Q: What does r2SCAN+rVV10 give for the reaction (O)2Sn(NMe2)2* + H2O → (O)2Sn(NMe2)(OH)* + HNMe2 (co-reactant's ligand exchange; following O-H* + Sn(NMe2)4 → O-Sn(NMe2)3* + HNMe2 and then O-H* + O-Sn(NMe2)3* → (O)2Sn(NMe2)2* + HNMe2; the grafted Sn is bonded to two O of the surface) on amorphous SiO$_2$ with a surface OH density of 4.1 nm⁻² (simulation cell of area 1.45 nm²) (remark: one patch of a glass that a learned potential made)?
A: The zero-point correction to the activation barrier (from the adsorbed state) is -0.07 eV, the zero-point correction to the transition-state energy (relative to the separated reactants) is 0.06 eV, the zero-point correction to the adsorption energy before reaction is 0.13 eV and the zero-point correction to the reaction energy (from the separated reactants to the separated products) is 0.07 eV.